Computed values

Formula & Symmetry & Case & Theory & Phonon thermal conductivity [W m⁻¹ K⁻¹] & κL (isotopically pure) [W m⁻¹ K⁻¹] & Lattice thermal conductivity κL for 100 nm grains [W m⁻¹ K⁻¹] & Phonon thermal diffusivity Dph [mm²/s] & Isochoric heat capacity per unit volume [MJ/(m³ K)] & Anharmonic phonon linewidth as a percentage of phonon frequency (weighted by heat capacity) \\
\hline
monoclinic palladium pyrophosphate & C2/c & at a temperature of 300 K & r²SCAN & 7.1 & 7.1 & 4.2 & 3.3 & 2.14 & 1.4 \\
tetragonal InCu2BSe4 & I-4 & at a temperature of 600 K & r²SCAN & 1.6 & 1.6 & 1.1 & 0.81 & 1.96 & 7.1 \\
tetragonal Sr5Sb3F & I4/mcm & at a temperature of 300 K & r2SCAN+rVV10 & 0.93 & 0.93 & 0.80 & 0.75 & 1.24 & 2.6 \\
orthorhombic FeMnMg30O32 & Pmmm & at a temperature of 600 K & r2SCAN+U & 13 & 14 & 8.3 & 3.3 & 4.08 & 2.3 \\